crystal	symmetry	functional	remark	average distance from the H site to its first coordination shell [Å]
TlPbGaH6	P3m1	r2SCAN	doubtful	1.785